tetragonal Cs2GeI4 [I4/mmm] | r²SCAN+rVV10 shifted to the HSE06 gap | n_∞ 2.45 | ion-clamped dielectric constant 6.01 | index of refraction at 589 nm 2.72 | long-wavelength refractive-index anisotropy 0.469 | optical birefringence at 589 nm 0.669 | optical absorption edge at 1 μm⁻¹ (direct transitions only) 1.35 eV
triclinic IrTe8I5 [P-1] | r²SCAN+rVV10 shifted to the HSE06 gap | n_∞ 3.68 | ion-clamped dielectric constant 13.6 | index of refraction at 589 nm 4.88 | long-wavelength refractive-index anisotropy 0.643 | optical birefringence at 589 nm 0.710 | optical absorption edge at 1 μm⁻¹ (direct transitions only) 1.42 eV
trigonal Yb2TeO6 [P321] | r²SCAN shifted to the HSE06 gap | n_∞ 1.80 | ion-clamped dielectric constant 3.25 | index of refraction at 589 nm 1.82 | long-wavelength refractive-index anisotropy 0.023 | optical birefringence at 589 nm 0.024 | Abbe's number 55
orthorhombic Al2PmNdO6 [Imm2] | r²SCAN shifted to the HSE06 gap | n_∞ 1.98 | ion-clamped dielectric constant 3.94 | index of refraction at 589 nm 2.01 | long-wavelength refractive-index anisotropy 0.043 | optical birefringence at 589 nm 0.046 | Abbe's number 51
Ba3CaLa2Cu6O13 [Cm] | r²SCAN shifted to the HSE06 gap | n_∞ 2.33 | ion-clamped dielectric constant 5.44 | index of refraction at 589 nm 2.56 | long-wavelength refractive-index anisotropy 0.404 | optical birefringence at 589 nm 0.581 | optical absorption edge at 1 μm⁻¹ (direct transitions only) 2.63 eV
monoclinic BaNaAsS3 [P21/c] | r²SCAN+rVV10 shifted to the HSE06 gap | n_∞ 2.25 | ion-clamped dielectric constant 5.07 | index of refraction at 589 nm 2.38 | long-wavelength refractive-index anisotropy 0.198 | optical birefringence at 589 nm 0.240 | optical absorption edge at 1 μm⁻¹ (direct transitions only) 2.90 eV
BiIrCl6 [C2] | r²SCAN shifted to the HSE06 gap+SOC | n_∞ 2.13 | ion-clamped dielectric constant 4.52 | index of refraction at 589 nm 2.26 | long-wavelength refractive-index anisotropy 0.135 | optical birefringence at 589 nm 0.200 | optical absorption edge at 1 μm⁻¹ (direct transitions only) 2.66 eV
TlAgCaF6 [P42nm] | r²SCAN shifted to the HSE06 gap | n_∞ 1.58 | ion-clamped dielectric constant 2.50 | index of refraction at 589 nm 1.62 | long-wavelength refractive-index anisotropy 0.013 | optical birefringence at 589 nm 0.004 | Abbe's number 15
monoclinic C12H6MnN2O4 [C2/c] | r²SCAN+rVV10 shifted to the HSE06 gap | n_∞ 1.76 | ion-clamped dielectric constant 3.11 | index of refraction at 589 nm 1.84 | long-wavelength refractive-index anisotropy 0.370 | optical birefringence at 589 nm 0.406 | Abbe's number 9.2
rhombohedral Cr2AlScO6 [R3] | r²SCAN+U shifted to the HSE06 gap | n_∞ 2.06 | ion-clamped dielectric constant 4.25 | index of refraction at 589 nm 2.11 | long-wavelength refractive-index anisotropy 0.012 | optical birefringence at 589 nm 0.011 | Abbe's number 31
tetragonal Bi2LuO4I [P4/mmm] | r²SCAN shifted to the HSE06 gap+SOC | n_∞ 2.50 | ion-clamped dielectric constant 6.23 | index of refraction at 589 nm 2.75 | long-wavelength refractive-index anisotropy 0.100 | optical birefringence at 589 nm 0.198 | optical absorption edge at 1 μm⁻¹ (direct transitions only) 2.14 eV
hexagonal HgCs2F6 [P63mc] | r²SCAN shifted to the HSE06 gap | n_∞ 1.74 | ion-clamped dielectric constant 3.03 | index of refraction at 589 nm 1.83 | long-wavelength refractive-index anisotropy 0.031 | optical birefringence at 589 nm 0.049 | optical absorption edge at 1 μm⁻¹ (direct transitions only) 2.66 eV
rhombohedral TiZrBa2S6 [R-3m] | r²SCAN shifted to the HSE06 gap | n_∞ 3.06 | ion-clamped dielectric constant 9.36 | index of refraction at 589 nm 3.20 | long-wavelength refractive-index anisotropy 0.104 | optical birefringence at 589 nm 0.349 | optical absorption edge at 1 μm⁻¹ (direct transitions only) 1.18 eV
tetragonal VCs4S4 [P42/nmc] | r²SCAN+rVV10 shifted to the HSE06 gap | n_∞ 1.94 | ion-clamped dielectric constant 3.76 | index of refraction at 589 nm 2.06 | long-wavelength refractive-index anisotropy 0.015 | optical birefringence at 589 nm 0.121 | optical absorption edge at 1 μm⁻¹ (direct transitions only) 2.06 eV
rhombohedral SnRbSb [R3m] | r²SCAN+rVV10 shifted to the HSE06 gap | n_∞ 3.16 | ion-clamped dielectric constant 10.0 | index of refraction at 589 nm 4.03 | long-wavelength refractive-index anisotropy 0.496 | optical birefringence at 589 nm 1.364 | optical absorption edge at 1 μm⁻¹ (direct transitions only) 1.36 eV
tetragonal Ca2Rb3Br7 [I4/mmm] | r²SCAN+rVV10 shifted to the HSE06 gap | n_∞ 1.68 | ion-clamped dielectric constant 2.81 | index of refraction at 589 nm 1.71 | long-wavelength refractive-index anisotropy 0.004 | optical birefringence at 589 nm 0.004 | Abbe's number 35
Ti2Se9 [P-1] | r²SCAN+rVV10 shifted to the HSE06 gap | n_∞ 3.05 | ion-clamped dielectric constant 9.31 | index of refraction at 589 nm 3.56 | long-wavelength refractive-index anisotropy 0.587 | optical birefringence at 589 nm 1.684 | optical absorption edge at 1 μm⁻¹ (direct transitions only) 1.46 eV
monoclinic PuCoPb2O8 [P2/m] | r²SCAN shifted to the HSE06 gap | n_∞ 2.44 | ion-clamped dielectric constant 5.97 | index of refraction at 589 nm 2.62 | long-wavelength refractive-index anisotropy 0.348 | optical birefringence at 589 nm 0.419 | optical absorption edge at 1 μm⁻¹ (direct transitions only) 2.73 eV
NpPuO6 [P-1] | r²SCAN+rVV10 shifted to the HSE06 gap | n_∞ 2.39 | ion-clamped dielectric constant 5.69 | index of refraction at 589 nm 2.57 | long-wavelength refractive-index anisotropy 0.274 | optical birefringence at 589 nm 0.438 | optical absorption edge at 1 μm⁻¹ (direct transitions only) 2.54 eV
AlPS4 [I-4] | r²SCAN shifted to the HSE06 gap | n_∞ 2.22 | ion-clamped dielectric constant 4.93 | index of refraction at 589 nm 2.30 | long-wavelength refractive-index anisotropy 0.055 | optical birefringence at 589 nm 0.056 | Abbe's number 21
monoclinic PaNaRb2Se4 [P2/m] | r²SCAN+rVV10 shifted to the HSE06 gap | n_∞ 2.24 | ion-clamped dielectric constant 5.01 | index of refraction at 589 nm 2.44 | long-wavelength refractive-index anisotropy 0.234 | optical birefringence at 589 nm 0.323 | optical absorption edge at 1 μm⁻¹ (direct transitions only) 2.50 eV
monoclinic C19H13ClO2 [P21] | r²SCAN+rVV10 shifted to the HSE06 gap | n_∞ 1.90 | ion-clamped dielectric constant 3.60 | index of refraction at 589 nm 1.99 | long-wavelength refractive-index anisotropy 0.249 | optical birefringence at 589 nm 0.290 | Abbe's number 12
tetragonal AlNi2Hf2Sb [I-42d] | r²SCAN shifted to the HSE06 gap | n_∞ 4.45 | ion-clamped dielectric constant 19.8 | index of refraction at 589 nm 4.58 | long-wavelength refractive-index anisotropy 0.021 | optical birefringence at 589 nm 0.380 | optical absorption edge at 1 μm⁻¹ (direct transitions only) 0.81 eV
orthorhombic SnSrO3 [Cmcm] | r²SCAN shifted to the HSE06 gap | n_∞ 1.92 | ion-clamped dielectric constant 3.70 | index of refraction at 589 nm 1.96 | long-wavelength refractive-index anisotropy 0.054 | optical birefringence at 589 nm 0.056 | Abbe's number 37